Compound  Functional  Remark  Through-layer migration barrier for an atom landing on the upper face, relative to its landing site [eV]  Ea for penetration of the sheet from below, from the landing site [eV]
one gold atom on an unsupported 1T-phase PtSe2 monolayer with one selenium vacancy on the upper side  rev-vdW-DF2 on r2SCAN+rVV10 geometries  not checked against measurements; from below, a trap on the path costs more to leave  2.37  0.69